NiPtAl2 (P4/mmm) / HSE06 / volume 13.2 Å³/atom
MgY₂SiO₆ (I4/m, no. 87), lattice parameters set to MgLa₂SiO₆ values / HSE06 / theoretical band gap 5.14 eV
HfNb₅C₃N₃ (P3m1, no. 156) / AM05 / density of states N(E) averaged over approximately EF ± 0.4 eV 0.339 states/eV per atom
TiS (P-6m2) / LDA / density of states N(E) averaged over approximately EF ± 0.2 eV 0.195 states/eV per atom / mean Fermi velocity ⟨vF⟩ 2.247 10⁵ m/s
Nb₄CN (C2/m, no. 12) / revTPSS / density of states N(E) averaged over approximately EF ± 0.2 eV 0.417 states/eV per atom
YSc₃Al₄Sn₄ intermetallic (Cm, no. 8) / SevenNet-0 (machine-learned potential) / formation energy per atom -0.49 eV atom⁻¹
Si₇C (Pmm2, no. 25) / HSE06 / minimum optical phonon frequency ω_min at the Γ point (imaginary modes negative) 133.2 cm-1
KCoO2 (P4/nmm), -2% biaxial strain in the (001) plane / PBEsol+DMFT (remark: not the ground state) / maximum long-time d-shell magnetic moment in the paramagnetic phase 3.636 Bohr magnetons / highest instantaneous on-site magnetic moment of the d electrons 3.676 Bohr magnetons